Computed values

- As₂Cs₄S₂Zn₃ in C2/m, #12: HSE06+D3 computed band-gap energy 2.32 eV
- HNa₅O₃ in Cmc2₁, #36: HSE06 computed band-gap energy 3.63 eV
- Ag₁₁O₁₆P₃RuSc in P1, #1: HSE06 computed band-gap energy 1.87 eV
- Ni₃Th in P6₃/mmc, #194: r2SCAN+rVV10 computed band-gap energy 0.00 eV
- Ag₂Al₃Au₄Ga₃O₁₂ in C2/m, #12: HSE06 computed band-gap energy 1.84 eV
- O₆Ra₄Ti in I4/mmm, #139: HSE06 computed band-gap energy 2.87 eV
- AgSe₂Tm in P4̄2₁m, #113: HSE06 (remark: 4f levels left out) computed band-gap energy 1.86 eV
- Cs₂MgS₃ in P1̄, #2: HSE06 computed band-gap energy 3.41 eV